First-principles data

Q: What does ωB97M-V/SMD//B3LYP-D4 give for the cleavage of the Si–Si bond in the Si cluster model SiH(SiH$_{3}$)$_{2}$-SiH$_{3}$ by aqueous OH⁻ (no added explicit waters, c(etchant) = 1 mol dm⁻³, via an associative pathway) (remark: this method missed its lab check; the change with temperature is unreliable; with so few waters the barrier may be far off)?
A: The Gibbs energy barrier at 80 °C (largest rise from the reactants or any minimum reached first) is 35.8 kJ/mol and the log10 of the Eyring rate per bond in s⁻¹ (80 °C, 1 mol/L of etchant) is 7.6.